bare (1̄11)-oriented monoclinic HfO₂ surface, one impact of a neutral 25 eV Br atom, at normal incidence, lateral offsets 0.80 Å from O (1.2 Å down from the top) and 1.59 Å from Hf (1.2 Å down from the top), surface at 0 K, at F_max on the projectile by DFT-r2SCAN (remark: not checked against measurements; one trajectory, not a mean) => E_pot relative to the resting slab plus the isolated projectile 10.89 eV
α-cristobalite SiO2(101) with 4.9 single silanols per nm², after adding 2.5 HCl per nm², one impact of a neutral 25 eV Ar atom, incident along the normal, aimed at a point 0.1 Å from the highest Si atom, on a line that passes 1.16 Å from H 0.5 Å above the top and 0.81 Å from O 0.1 Å below the top, slab at 0 K, at the moment of the greatest force on the projectile by r2SCAN+rVV10 on r2SCAN geometries (remark: not checked against measurements; one trajectory, not a mean) => E_pot relative to the resting slab plus the isolated projectile 6.96 eV
initially bare Si(100), with buckled dimers (p(2×2)), after adding 13.5 F per nm², one impact of a neutral 25 eV Xe atom, incident along the normal, aimed at a point 0.1 Å from the highest Si atom, on a line that passes 1.30 Å from F 0.8 Å above the top and 1.50 Å from F 0.6 Å above the top, slab at 0 K, at the moment of the greatest force on the projectile by PBEsol on r2SCAN geometries (remark: not checked against measurements; one trajectory, not a mean) => E_pot relative to the resting slab plus the isolated projectile 8.23 eV